Calculated properties

With TPSS, we obtain for Sr3PtIn3Sn2 (P-62m) a calculated band gap of 0.0 eV.
With DFT-PBEsol, we obtain for the strontium platinum tin arsenide SrPt₂SnAs (P2₁/m) a calculated band gap of 0.0 eV.
Calculations on the (110) surface of barium palladium germanide Ba₃Pd₂Ge₄ (C2/m) (thickness t = 7.9 Å) with DFT (r2SCAN) yield a calculated band gap of 0.0 eV.
With DFT-PBEsol, we obtain for Li₂SOH₂ (Pmn2₁) a calculated band gap of 3.1 eV.
With vdW-DF2, we obtain for Mo₂Re₂S₅Te₃ (Pm) a calculated band gap of 0.0 eV.
Calculations on Zr₄S₅SeTe₂ (Pm) with OFR2 (remark: doubtful: the gap is so narrow that the bands may be crossed or inverted) yield a calculated band gap of 0.0 eV.
With WC, we obtain for the (001) surface of PdHg intermetallic (P2₁3) (thickness t = 7.8 Å) a calculated band gap of 0.0 eV.
Calculations on the lithium silver zirconium selenide LiAg₃ZrSe₄ (P4̄3m) with SCAN0 yield a calculated band gap of 3.0 eV.
With HSEsol, we obtain for the (0001) surface of Y₄RuIr₂ intermetallic (R3̄m) (thickness t = 15.5 Å) a calculated band gap of 0.0 eV.
With hybrid DFT (HSE06), we obtain for the (110) surface of LiTaIrAl intermetallic (F4̄3m) (thickness t = 19.4 Å) a calculated band gap of 0.0 eV.
Calculations on FeTaNbO6 (Cm) with hybrid DFT (HSE06) yield a calculated band gap of 3.2 eV.
Calculations on RbTl2Tb3S6 (C2/m) with hybrid DFT (HSE06) yield a calculated band gap of 2.3 eV.
Calculations on the AgAsO₃(110) surface (C2/m) (thickness t = 16.3 Å) with TASK yield a calculated band gap of 1.6 eV.
Experiment gives bulk HfGe2 (Cmcm) a band gap of 0 eV (a metal, no gap). With HSEsol, we obtain for the hafnium digermanide(0001) surface (P6₂22) (thickness t = 21.0 Å) a calculated band gap of 0.0 eV.
Calculations on Ba₂AlInSn₂H₂ (Pm) with hybrid DFT (HSE06) yield a calculated band gap of 0.9 eV.
With DFT (LDA), we obtain for a (100) film of Ta₅Ga₃ intermetallic (around 10 Å in thickness) a calculated band gap of 0.0 eV.